DFT results

Calculations on an O atom (bonded to 3 In and 1 Zn; 3.80 Å from the defect) at interstitial H (charge -1; as a hydroxyl; nearest metals Ga at 2.4 Å, In at 2.5 Å, In at 2.6 Å, Zn at 2.7 Å and In at 3.0 Å) in amorphous In-Ga-Zn-O (In:Ga:Zn = 2:1:1) with DFT (r2SCAN) (remark: such values missed their lab check; a learned potential made the glass; it may ionize in a larger cell; metals trap two of the electrons, and in HSE06 such forms are almost never as stable as charge +1) yield a ¹⁷O C_Q of -2.85 MHz and a quadrupole asymmetry parameter η of 0.45. Calculations on dissociative electron capture by gaseous PtOBr$_2$ to give PtOBr + Br⁻ with PBE0-D3(BJ)//ωB97X-D3(BJ) (remark: not checked against measurements; a ground state's spin is unsure) yield a thermochemical threshold at 0 K of -1.39 eV.